Calculations on chalcopyrite magnesium silicon nitride ([001] axis strained uniaxially by +1%) with DFT-PBEsol yield a directional harmonic mean hole mass ⟨1/m_h*⟩⁻¹ of 1.446 m0, a strain energy per atom of 0.255 meV per atom and a uniaxial stress (+ tensile, − compressive) of 0.789 GPa.

Calculations on 2H-SnS2 (P-3m1) (+1% biaxial strain in the (0001) plane, other dimensions held) with PBE+D3(BJ) yield an average nearest-neighbour interatomic distance of 2.595 Å, a min. Sn–1NN distance of 2.595 Å and a d_max from Sn to its first coordination shell of 2.595 Å.

Calculations on Zn2PCl (P3m1) (-2.4% biaxial strain in the (0001) plane) with DFT (LDA) yield a cell volume per atom of 20.2 Å^3/atom.

Calculations on Lu₁₂Fe₃In₂ (I4/mmm, no. 139) with DFT-PBE yield an a-axis length of 9.553 Å and a unit cell dimension c of 9.181 Å.

With DFT (LDA), we obtain for CdCl2-type nickel chloride (+2% biaxial strain parallel to (0001)) a lowest zone-center optical phonon frequency (negative if imaginary) of 183.6 1/cm.

With DFT-PBEsol, we obtain for Hf₂Zr₂CN₃ (P6̄m2, no. 187) a DOS within ~0.2 eV of E_F of 0.258 states/eV per atom.

Calculations on MoMnB₈ (P2/m, no. 10) with SevenNet-l3i5 (machine-learned potential) yield an E_form of -0.21 eV atom⁻¹.

With MS2, we obtain for Li2Sn5 (P4/mbm) (remark: doubtful: it includes the strain energy of another functional's geometry) an E_form of -0.26 eV atom⁻¹.